Q: What does r2SCAN+rVV10 give for the ligand transfer O* + Hacnac → O-H* + acnac* (acnac = 4-iminopent-2-en-2-olate), which hands acnac to a top Al atom (originally bonded to 3 O) on clean amorphous Al2O3 surface (1.11 nm² surface cell) (remark: one patch of a glass that a learned potential made)?
A: The length of the newly formed O-Al bond in the product is 1.81 angstrom and the length of the newly formed H-O bond in the product is 0.96 angstrom.